Calculated properties

According to r2SCAN meta-GGA, Sc3SiS2 (Immm) has a cell volume per atom of 18.7 Å³ per atom. At the r²SCAN+rVV10 level, ScGa2As2Te2 (0001) (P-3m1) shows an E_vac − E_F of 5.26 eV. According to r2SCAN meta-GGA, SrMo2O7 (P-1) has a bulk modulus B_0 of 50 GPa. At the r2SCAN meta-GGA level, CaPt3O4 (Pm-3n) shows a bulk modulus B_0 of 208 GPa. According to r²SCAN+rVV10, SiTe2 (Fdd2) has a net magnetic moment μ of 0.00 μ_B/atom. According to r2SCAN meta-GGA, Nb5Si3 (100) (I4/mcm) has a surface formation energy of 2.66 J/m^2. According to r²SCAN+rVV10, Tl3In3SiS8 (Cc) has a bulk modulus B_0 of 23 GPa. At the r²SCAN+rVV10 level, the (011) surface of GeSi2O6 (Pbcn) (against: GaAs) (remark: about 0.8 eV less on a face of like energy) shows a depth of the valence band maximum below the vacuum level in semilocal DFT of 7.99 eV and a semilocal EA of 3.21 eV. At the HSEsol level, Na2Si25C24H15I (P1) shows a calculated E_g (with SOC) of 3.59 eV, a density ρ of 2.42 g/cm^3 and a decomposition energy (negative if stable) of 46 meV atom⁻¹. At the r2SCAN meta-GGA level, Zn3BeAlAsS4 (P1) shows a density ρ of 3.79 g/cm^3, a decomposition energy (negative if stable) of 38 meV atom⁻¹ and a cohesive energy of 3.57 eV per atom. According to r2SCAN meta-GGA, Hg3MoTe2 (P-6m2) has a net magnetic moment μ of 0.00 μ_B/atom. According to r2SCAN meta-GGA, Ga7TcSi8O28 (P1) has a density ρ of 4.28 g/cm^3 and a cohesive energy of 5.74 eV per atom.